When the (001) face of rutile (TiO2) (4.4 Å thin film) is calculated with LDA, the average nearest-neighbour interatomic distance is 1.848 Å, the vertical distance between the film's topmost and bottommost nuclei is 2.824 Å and the minimum interatomic distance is 1.831 Å.